{"compound": "zinc-blende GaAs", "space_group": "F-43m", "system": "Ag on Ga's site", "method": "HSE06", "remark": "this charge state isn't settled", "shortest Ag–As separation, defect charge +1 [Å]": 2.50, "off-centre displacement of the Ag atom at charge +1 [Å]": 0.01}
{"compound": "luzonite AlGa3As4", "system": "silver-for-gallium substitution (AgGa), chemically ordered alloy", "method": "DD-RSH-CAM", "shortest Ag–As separation, defect charge -2 [Å]": 2.53, "off-centre displacement of the Ag atom at charge -2 [Å]": 0.00}